Simulation summary

At the r²SCAN shifted to the HSE06 gap level, CsSO3Cl (P21/c) shows a long-wavelength limit of the optical refractive index n∞ of 1.62, an ε∞ of 2.63, a refractive index at 589 nm of 1.64, a double refraction at long wavelengths of 0.071, a 589 nm birefringence of 0.079 and a Vd of 55.
At the r²SCAN level, TaCrP (P4/nmm, No. 129) shows a volume-specific absorption cross-section σ_abs/V of a small sphere in H₂O (400–700 nm) of 9.8 μm²/μm³ and a volume-specific absorption cross-section σ_abs/V of a small sphere in H₂O (700–1350 nm) of 3.6 μm²/μm³.
At the r²SCAN+rVV10 level, Rb₂S₂ (Immm, No. 71) shows a magnitude of CQ(S) of 47.2 MHz and a highest S NQR frequency of 23.6 MHz.
According to r²SCAN, La₂Ag₂Au (Amm2, No. 38) has an intensity reflection coefficient at 450 nm of 41 %, an intensity reflection coefficient at 550 nm of 54 %, an intensity reflection coefficient at 633 nm of 63 % and an intensity reflection coefficient at 650 nm of 66 %.
According to r²SCAN+U+rVV10 shifted to the HSE06 gap, WBrCl₃ (P1̄, No. 2) has a theoretical optical absorption onset relative to Eg of 1.10 eV, a photon energy hν at the 10 per micron onset of direct absorption of 2.48 eV, a direct absorption coefficient at 589 nm of 0.18 per μm and an ideal solar conversion efficiency of a 0.5 micron thick PV cell without phonon-assisted absorption of 14.0 %.
According to r²SCAN, Na₂Li₂RhO₄ (C2/m, No. 12) has a nearest-neighbour Li–O distance of 1.89 angstrom, a nearest-neighbour Rh–O distance of 2.02 angstrom and a nearest-neighbour Na–O distance of 2.31 angstrom.
At the r²SCAN+rVV10 level, NaBaNbSe₄ (P2₁/m, No. 11) shows an energy above hull (E_hull) of 17 meV atom⁻¹, a cohesive energy Ec of 4.41 eV/atom and a theoretical density of 4.51 g/cm3.
At the r²SCAN level, BaCu₃Si (P4/nmm, No. 129) shows an imaginary part of the interband dielectric function at 3 eV of 9.6 and an imaginary part of the interband dielectric function at 5 eV of 6.2.
At the r²SCAN level, Mg8Zn2In (C2/m) shows a nearest-neighbour Mg–Zn distance of 2.68 angstrom and a nearest-neighbour Mg–In distance of 2.96 angstrom.
At the r²SCAN+U level, Li5FeO4 (Pbca) shows a hole effective mass along the b axis of 3.8 m0 and a hole eff. mass (a direction) of 6.0 m0.
According to r²SCAN+rVV10, C₁₆H₁₂Cl₄N₂ (P2₁/c, No. 14) has a nearest-neighbour C–H distance of 1.08 angstrom, a nearest-neighbour C–N distance of 1.27 angstrom, a dNN(C–C) of 1.38 angstrom and a nearest-neighbour C–Cl distance of 1.73 angstrom.
At the r²SCAN level, Pr₁₂Re₅C₁₅ (P6̄2m, No. 189) shows an elastic constant C11 of 231 GPa, an elastic constant C12 of 80.1 GPa, an elastic constant C13 of 49.9 GPa, an elastic constant C33 of 234 GPa and an elastic constant C44 of 41.0 GPa.